Simulation summary

Crystal	Symmetry	System	Method	Result
TiSn<sub>2</sub>TaSe<sub>5</sub>S<sub>3</sub>	Pm	-	r²SCAN+rVV10	DOS within ~0.4 eV of E<sub>F</sub> 0.215 states/eV per atom
HfPt<sub>4</sub>Se<sub>10</sub>	P-3m1	neutral Se vacancy (site 1 of 5), 45 atoms per supercell	rVV10	DOS within ~0.4 eV of E<sub>F</sub> 0.296 states/eV per atom
SrSnS<sub>2</sub>	Pmc2<sub>1</sub>	O on the S site (next to 4 Sn and 2 Sr), 1-in-16 replacement	r²SCAN0	calculated width of the largest electronic gap close to E<sub>F</sub> 1.049 eV; calculated energy gap between occupied and unoccupied states 1.049 eV
MgY<sub>5</sub>Sc<sub>4</sub>	P4/mmm	-	HSEsol	calculated E<sub>g</sub> 0.00 eV
Ta<sub>5</sub>Mo<sub>2</sub>	C2/m	-	GGA-PBEsol	calculated E<sub>g</sub> 0.00 eV
La<sub>2</sub>Cu<sub>3</sub>ZnSn<sub>4</sub>	P-4m2	-	r²SCAN-L	DOS within ~0.4 eV of E<sub>F</sub> 0.302 states/eV per atom
beta-PbO2	P42/mnm	H substituting for O, 1 in 16	r²SCAN	unit-cell parameter a 4.986 Å; c lattice constant 3.473 Å; mean dopant–neighbour distance over the 3 closest atoms 2.327 Å; relative change in mean atomic volume 1.468 %
IrNiSi	P4/nmm	-	TM	enthalpy of formation -0.56 eV/atom